{"compound": "SnGeTe2", "space_group": "Cm", "method": "r2SCANh", "magnetic moment [μB per atom]": 0.00}
{"compound": "K4Hf2O2F10", "space_group": "C2/m, #12", "method": "r2SCAN0", "magnetic moment [μB per atom]": 0.00}
{"compound": "NdRhTe", "space_group": "F-43m", "method": "r2SCAN+rVV10", "remark": "4f moments left out", "magnetic moment [μB per atom]": 0.00}
{"compound": "HgNa", "space_group": "Pm-3m, #221", "method": "r2SCAN+rVV10", "magnetic moment [μB per atom]": 0.00}